DFT results

Crystal  Symmetry  Case  Method  Remark  Formation energy [eV]
MoWN₂ (molybdenum tungsten nitride)  #187  neutral W-on-Mo antisite defect, supercell size: 32 atoms, reference: pure elements  RPBE  doubtful: it includes the strain energy of another functional's geometry  0.52
C6 Hf1 Si3 Ti2  #157  neutral Ti monovacancy, supercell size: 36 atoms, reference: pure elements  GGA-PBEsol  doubtful: it includes the strain energy of another functional's geometry  7.68
zinc-blende beryllium selenide  -  neutral native Se interstitial, 54-atom cell, Se-rich growth conditions  PET-OMat-S (machine-learned potential)  -  4.43
yttrium oxytelluride (Y₂O₂Te)  #139  neutral Te monovacancy, supercell size: 25 atoms, reference: pure elements  GGA-PBEsol  -  3.48
Cd4S3Se  Pmm2  neutral Cd vacancy (next to 4 S), 32-atom cell, from the pure elements  r²SCAN  -  4.53
Li-Pd-Al compound Li₂PdAl  #216  neutral Li-on-Pd antisite defect, supercell size: 32 atoms, reference: pure elements  PET-MAD-S 1.6 (machine-learned potential)  -  1.85
Cd4 Mg2 S5 Te1  #156  neutral Te monovacancy, supercell size: 48 atoms, reference: pure elements  SevenNet-l3i5 (machine-learned potential)  -  2.32
InAlN₂ (indium aluminum nitride)  #156  neutral In monovacancy (site 1 of 3), supercell size: 36 atoms, reference: pure elements  GGA-PBE  -  5.81
NiCo2Ge2  P3m1  neutral B interstitial, 30-atom cell, from the pure elements  PET-OMat-S (machine-learned potential)  -  0.23
HgBa₂CuO₄ (mercury barium copper oxide)  #123  neutral Hg monovacancy, supercell size: 32 atoms, reference: pure elements  MACE-MPA-0 (machine-learned potential)  -  1.28
Na₂Cu₄S₃ (sodium copper sulfide)  #12  neutral Na monovacancy (13-fold site), supercell size: 36 atoms, reference: pure elements  vdW-DF-cx  doubtful: it includes the strain energy of another functional's geometry  2.21
Cd2 Ge1 Li4 O8 Si1  #6  neutral Cd monovacancy (site 1 of 2), supercell size: 32 atoms, reference: pure elements  r2SCAN+D3(BJ)-ATM  doubtful: it includes the strain energy of another functional's geometry  6.00